Simulation summary

According to DFT (r2SCAN), trigonal Y₃CuZn₂ (P-3m1) has a resistivity times mean free path, ρλ (along c) of 19.02 10⁻¹⁶ Ω m².
At the DFT (r2SCAN) level, tetragonal SrMg₂PtGe (I4mm) shows a resistivity times mean free path, ρλ (along c) of 10.74 10⁻¹⁶ Ω m².
At the DFT (r2SCAN) level, tetragonal SrRuSi₃ (I4mm) shows a resistivity times mean free path, ρλ (along c) of 20.22 10⁻¹⁶ Ω m².
At the DFT (r2SCAN) level, tetragonal ordered Cd₁.₅Zn₀.₅Au (P4/mmm) shows a resistivity times mean free path, ρλ (along c) of 12.32 10⁻¹⁶ Ω m².
At the DFT (r2SCAN) level, hexagonal YCuIn (P6₃/mmc) (using the ScCuIn cell parameters) shows a resistivity times mean free path, ρλ (along c) of 6.261 10⁻¹⁶ Ω m².
At the DFT-PBEsol level, tetragonal Ba₄AuGa (P4/mmm) shows a resistivity times mean free path, ρλ (along c) of 38.42 10⁻¹⁶ Ω m², a Poisson's ratio (Hill average) of 0.259, a longitudinal speed of sound in a polycrystal of 2.332 km/s, a transverse speed of sound in a polycrystal of 1.331 km/s and an elastic Debye temperature of 128.6 K.
At the DFT (r2SCAN) level, tetragonal Hf₄CoSi (I422) (using the Ta₄CoSi cell parameters) shows a resistivity times mean free path, ρλ (along c) of 9.787 10⁻¹⁶ Ω m².
According to DFT-PBEsol, hexagonal BaZnSn (P6₃/mmc) has a resistivity times mean free path, ρλ (along c) of 136.4 10⁻¹⁶ Ω m².